Al₃Hf [I4/mmm], freestanding 0.47 nm (112) film, D0_22, 2 atomic layers thick, T = 300 K, transport along [1-10]
functional: PBEsol + non-self-consistent spin-orbit coupling on rescaled r2SCAN geometries
remark: not checked against measurements
ballistic conductance per width: 2.23 G₀/nm
ballistic conductance per cross-sectional area: 0.368 ×10¹⁵ S/m²
ratio to the bulk's ballistic conductance per area: 0.807
ratio to the bulk's conductivity (at the same constant relaxation time): 0.553

Pt₂Si [I4/mmm], freestanding 3.08 nm (001) film, 21-atomic-layer slab, Si termination on both surfaces, 300 K, current ∥ [110]
functional: PBEsol + non-self-consistent spin-orbit coupling on rescaled r2SCAN geometries
remark: not checked against measurements
ballistic conductance per width (Fermi level shifted by -0.2 eV): 15.4 G₀/nm
ballistic conductance per width (Fermi level shifted by -0.1 eV): 15.9 G₀/nm
ballistic conductance per width (Fermi level shifted by +0.1 eV): 13.7 G₀/nm
ballistic conductance per width (Fermi level shifted by +0.2 eV): 14.3 G₀/nm

TiSi [Pnma], free-standing 1.45 nm thick (010) film, 8 atomic layers, 300 K, current along [001]
functional: RPBE on rescaled r2SCAN geometries
remark: not checked against measurements
ballistic conductance per width: 4.61 G₀/nm
ballistic conductance per cross-sectional area: 0.243 ×10¹⁵ S/m²
ratio to the bulk's ballistic conductance per area: 1.04
ratio to the bulk's conductivity (at the same constant relaxation time): 0.601

MoP [P-6m2], freestanding 3.02 nm (0001) film, 19-atomic-layer slab, Mo termination on both surfaces, ordered O overlayer adsorbed on the upper one at a coverage of 5.5 atoms/nm², 300 K, current ∥ [1-100]
functional: PBEsol + non-self-consistent spin-orbit coupling on rescaled r2SCAN geometries
remark: not checked against measurements
ballistic conductance per width: 22.1 G₀/nm
ballistic conductance per cross-sectional area: 0.570 ×10¹⁵ S/m²
ratio to the bulk's ballistic conductance per area: 0.920
ratio to the bulk's conductivity (at the same constant relaxation time): 0.641
ratio to the clean film's ballistic conductance (along the same crystal direction): 0.917

TaC [Fm-3m], freestanding 0.63 nm (110) film, 4 atomic layers thick, [001] transport direction, T = 300 K
functional: PBEsol + non-self-consistent spin-orbit coupling on rescaled r2SCAN geometries
remark: not checked against measurements
ballistic conductance per width: 5.45 G₀/nm
ballistic conductance per cross-sectional area: 0.672 ×10¹⁵ S/m²
ratio to the bulk's ballistic conductance per area: 0.709
ratio to the bulk's conductivity (at the same constant relaxation time): 0.338

Os [P6₃/mmc], freestanding 3.01 nm (11-20) film, 22 atomic layers thick, [0001] transport direction, T = 300 K
functional: PBEsol + non-self-consistent spin-orbit coupling on rescaled r2SCAN geometries
remark: not checked against measurements; functionals differ widely on its moments
ballistic conductance per width: 32.2 G₀/nm
ballistic conductance per cross-sectional area: 0.829 ×10¹⁵ S/m²
ratio to the bulk's ballistic conductance per area: 0.595
ratio to the bulk's conductivity (at the same constant relaxation time): 0.378